BCl3 adsorbed on GaN(10-10), with one OH on each top Ga and one H on each top N, coverage 1.01 per nm², intact by r2SCAN+rVV10 (remark: at best metastable, as a reacted form is lower in r2SCAN+rVV10; a bond of the surface opens) -> shortest bond from adsorbate B to surface O 1.37 angstrom, shortest O-H···Cl hydrogen bond length, from surface H to acceptor Cl 1.98 angstrom, largest change in B–Cl bond distance upon adsorption 0.288 angstrom